Calculations on the etch step (*O)3SiBr + H2O(g) → (*O)2SiBr(OH) + *OH (H2O breaking the Si-O back bond) on α-cristobalite SiO2(101) with 4.9 single silanols per nm² (1.63 nm² cell) with transition-state theory on RPBE//r²SCAN+rVV10 (remark: r2SCAN+rVV10 missed its lab check on barriers; a lower path may exist) yield a log base 10 of the number of barrier crossings per second per open site from the gas at 25 °C and 1 Torr of -27.7, a log base 10 of the number of barrier crossings per second per open site from the gas at 250 °C and 1 Torr of -15.1, a log base 10 of the number of barrier crossings per second per open site from the gas at 600 °C and 1 Torr of -8.2, a log10(k/s⁻¹) for barrier crossing from the adsorbed state at 25 °C of -21.5 and a log10(k/s⁻¹) for barrier crossing from the adsorbed state at 250 °C of -7.2.
With transition-state theory on RPBE//r²SCAN+rVV10, we obtain for the reaction N-H* + Si2Cl6 → N-Si(SiCl3)Cl2* + HCl (first ligand exchange; SiCl3 = trichlorosilyl) on Si(100)-2×1 surface with one NH2 and one H per dimer and all NH2 groups aligned on one side of the row (1.18 nm² cell) (remark: r2SCAN+rVV10 missed its lab check on barriers; the products lie above the transition state) a decadic logarithm of the rate of passage over the barrier (s⁻¹ per empty site) starting from gas at 1 Torr and 100 °C of -20.6, a decadic logarithm of the rate of passage over the barrier (s⁻¹ per empty site) starting from gas at 1 Torr and 200 °C of -16.7, a decadic logarithm of the rate of passage over the barrier (s⁻¹ per empty site) starting from gas at 1 Torr and 300 °C of -14.1 and a decadic logarithm of the rate of passage over the barrier (s⁻¹ per empty site) starting from gas at 1 Torr and 400 °C of -12.3.